At the LDA level, CdGa2O4 (P-42m) (-1.2% biaxial strain in the (001) plane) shows a mean high-frequency relative permittivity of 4.030, a mean long-wavelength refractive index of 2.007 and an optical birefringence (extraordinary minus ordinary) of -0.031.

According to PBEsol, Cu2GaAlS3Se (No. 1) (remark: doubtful) has a mean high-frequency relative permittivity of 8.249 and a mean long-wavelength refractive index of 2.872.